First-principles data

We ran r2SCAN+rVV10 on a ferroelectric o-phase (Pca21) Hf₀.₅Zr₀.₅O₂ (001) layer between two grounded W (110) contacts (8 cation planes thick, ordered alloy, at -1% biaxial strain, bcc W strained to fit the film, abrupt single-domain model, polarization counted from cubic fluorite, at the interface that the polarization points away from) (remark: not checked against measurements) and found that its density of atomic contacts across the interface between film-side Hf and electrode-side W is 15.5 per nm², its shortest contact distance between film Hf and electrode W atoms is 2.96 Å and its average Hf(film)–W(electrode) contact distance is 3.52 Å.